DFT results

Calculations on an F atom (bonded to Hf of the surface) of intact adsorbed SF4 on hydroxylated monoclinic HfO2(-111) surface (2.3 terminal OH/nm², 2.3 bridging OH/nm²) (surface concentration Γ = 0.76 nm⁻²) with HSE06 ΔSCF on r²SCAN+rVV10 geometries (remark: its lab check passed, but had no case like this; partly dissociated, with a bond stretched by over 18%; at best metastable, as a reacted form is lower) yield a binding energy Eb of the fluorine 1s level with respect to the vacuum level of the surface without adsorbates (calibrated to one measured line) of 689.35 eV.